InGaZnO<sub>4</sub> (amorphous), Zn atom (with a share of the trapped electrons; neighbours O at 2.01, 2.01 and 2.22 Å; nearest metal Ga at 2.48 Å; 3.75 Å from the defect) at interstitial H (charge -1; as a hydroxyl; nearest metals Ga at 2.4 Å, Ga at 2.5 Å, Zn at 2.8 Å, Ga at 2.9 Å and Ga at 3.1 Å) by r2SCAN ΔSCF (remark: not checked against measurements; a learned potential made the glass; metals trap two of the electrons, and in HSE06 such forms are almost never as stable as charge +1; without the cell's charged background, about 0.2 eV higher per unit of positive charge) -> Zn 2p chemical shift in binding energy, referenced to the average of all Zn sites in the defect-free film 0.07 eV
HfZrO<sub>4</sub> in Pc, substitutional C on the O site, +2 charge state, polar o-phase, Hf and Zr ordered on alternate (001) planes, O site with O–Hf = 2.12–2.24 Å (×2) and O–Zr = 2.15–2.26 Å (×2) by r²SCAN (remark: such values missed their lab check) -> initial-state O 1s core-level binding energy shift relative to the pristine crystal for an atom 3.0 Å from the defect center 0.59 eV, initial-state O 1s core-level binding energy shift relative to the pristine crystal for an atom 3.1 Å from the defect center 0.23 eV, initial-state O 1s core-level binding energy shift relative to the pristine crystal for an atom 3.5 Å from the defect center 0.40 eV, initial-state O 1s core-level binding energy shift relative to the pristine crystal for an atom 3.8 Å from the defect center 0.22 eV, initial-state O 1s core-level binding energy shift relative to the pristine crystal for an atom 4.9 Å from the defect center 0.46 eV
4H-SiC in P63mc, F on C's site next to interstitial F, 4H polytype, charge +1, spin 1/2, on the quasi-cubic site of C, about C1 symmetry, nucleus: Si with 1 F at 1.76 Å and 3 C at 1.83 to 1.85 Å, 3.64 Å from the atom with the most spin by PBEsol on HSE06 geometries (remark: probably depends on the cell's size) -> ∫(ρ↑ − ρ↓) dV over the atom's Voronoi cell 0.080 electrons
zincblende AlP, substitutional B on the Al site, charge state 0, 1×10²⁰ defects per cm³ by PBEsol (partly with r2SCAN force constants) + T-matrix and Boltzmann transport (remark: the same calculation in r2SCAN missed its lab check) -> average phonon-defect scattering rate at 1 THz 0.080 ns⁻¹, average phonon-defect scattering rate at 1.5 THz 0.48 ns⁻¹, average phonon-defect scattering rate at 2 THz 2.0 ns⁻¹, average phonon-defect scattering rate at 3 THz 21 ns⁻¹, average phonon-defect scattering rate at 4 THz 73 ns⁻¹, average phonon-defect scattering rate at 6 THz 130 ns⁻¹
reaction Ru(EtCp)* + O* → Ru(cyclo[C(CH2CH3)CCHCHCH])* + OH* on Ru(10-15) by RPBE//rev-vdW-DF2 (remark: the barrier may be far too high, as the path may not begin at the reactant's lowest pose) -> E<sub>act</sub> vs. separately adsorbed reactants 1.59 eV
a free-standing (010) film of 6 cation layers cut from polar orthorhombic (Pca21) ZrO2, polar axis c, with 3 H2O taken up on each face per 27 Å² cell by one-shot HSE06 on r2SCAN+rVV10 orbitals and geometries (remark: not checked against measurements; some molecules are loosely bound and turn easily; sensitive to the arrangement of H) -> ionisation energy change ΔIE from the bare film (bulk band-edge reference, two-face average) -1.29 eV
strained Ge<sub>0.875</sub>Sn<sub>0.125</sub>(001)-(2×1):H, lattice-matched in plane to Ge (−1.9%), with the reaction site excluded from the H coverage, reaction SiHCl3(g) → SiHCl2* + Cl* (dissociative adsorption) at the two atoms of one dimer (bare Ge and bare Ge), 2.56 nm² surface cell by rev-vdW-DF2//r2SCAN+rVV10 (remark: not checked against measurements; one random arrangement of the alloy) -> adsorption energy before reaction (negative if bound) -0.35 eV, reaction energy relative to the separated reactants -1.19 eV
a-HfO<sub>2</sub> (6.7 OH/nm²), methoxo(methyl)bis(methylcyclopentadienyl)hafnium adsorbed on a full inhibitor layer of trimethoxy(propyl)silane (bound by Si(nPr)(OMe)3 + H* → SiC5H13O2* + CH4O; 2.5 per nm²), 1.19 nm² supercell by r2SCAN+rVV10 (remark: not checked against measurements; one patch of a glass that a learned potential made) -> energy of molecular adsorption, with negative values meaning bound -0.83 eV